DFT results

According to PET-MAD-S 1.6 (machine-learned potential), HfSi4C5 in I-4, #82 has a shear modulus (Hill average) of 117.5 GPa, a Young's modulus (Hill average) of 295.8 GPa, an elastic constant C11 of 335.0 GPa, an elastic constant C12 of 122.8 GPa, an elastic constant C13 of 149.5 GPa and an elastic constant C33 of 320.2 GPa. At the MACE-MPA-0 (machine-learned potential) level, KYTi2O6 in P4/mmm, #123 shows a shear modulus (Hill average) of 97.77 GPa, a Young's modulus (Hill average) of 248.8 GPa, an elastic constant C11 of 306.0 GPa, an elastic constant C12 of 108.7 GPa, an elastic constant C13 of 115.3 GPa and an elastic constant C33 of 355.1 GPa. According to PET-MAD-S 1.6 (machine-learned potential), ordered Si0.5Ge0.5 in R3, #146 has a shear modulus (Hill average) of 53.76 GPa, a Young's modulus (Hill average) of 128.4 GPa, an elastic constant C11 of 154.1 GPa, an elastic constant C12 of 35.93 GPa, an elastic constant C13 of 35.78 GPa and an elastic constant C33 of 113.7 GPa. At the LDA level, ordered Cd0.4Hg0.4Zn0.2Te in Imm2, #44 shows a shear modulus (Hill average) of 14.86 GPa, a Young's modulus (Hill average) of 40.58 GPa, a Poisson's ratio (Hill average) of 0.365, a longitudinal speed of sound in a polycrystal of 3.200 km/s and a transverse speed of sound in a polycrystal of 1.475 km/s.